Computed values

[DFT-HSE06] InP, Pt in an interstitial position, charge-neutral (remark: from a small supercell, whose images affect the defect strongly): distance between Pt and its 2 nearest P neighbours = 2.38 angstrom, minimum platinum–indium separation r_min = 2.56 angstrom, Pt–P distance (3rd nearest P atom) = 2.69 angstrom, Pt–In distance (2nd to 3rd nearest In atoms) = 2.75 angstrom